Simulation summary

* GaAl(BO3)2(10-14) surface in R-3: r2SCAN surface energy per unit area 0.96 J/m2
* Ni2Sn5 in I4/m: r2SCAN modulus of elasticity in shear 30 GPa, Young's modulus E 80 GPa
* RbSbS3 in Pca21, V_Sb^{0}: r2SCAN+rVV10 change in net magnetic moment per vacancy 1 Bohr magnetons
* CuTa2Se4 in Pmn21: r2SCAN density 8.57 g/cc, formation energy with respect to competing phases 11 meV atom⁻¹, cohesion energy 5.07 eV atom⁻¹, DOS at the Fermi level 0.29 per eV per atom
* Rb2MgCdF6 in P4/mmm: r2SCAN ΔHf -3.12 eV atom⁻¹
* MgBe3Te2Se2 in Pmn21: r2SCAN+rVV10 density 4.40 g/cc, cohesion energy 3.77 eV atom⁻¹
* Sr2Pt2Al in C2/c: r2SCAN theoretical Eg 0.00 eV
* ZnGa2GeAs4 in I-4: r2SCAN+rVV10 modulus of elasticity in shear 46 GPa, Young's modulus E 114 GPa
* Ta8N13 in Pm: r2SCAN ΔHf -1.25 eV atom⁻¹
* ScSiTe in P-3m1: r2SCAN density 4.44 g/cc, formation energy with respect to competing phases 234 meV atom⁻¹, cohesion energy 4.42 eV atom⁻¹, DOS at the Fermi level 0.20 per eV per atom
* LaPrNi8Ru2(1 1 0) surface in C222: r2SCAN surface energy per unit area 1.85 J/m2
* TaNiPd(1 1 1) surface in P4/nmm, no spin: r2SCAN surface energy per unit area 2.20 J/m2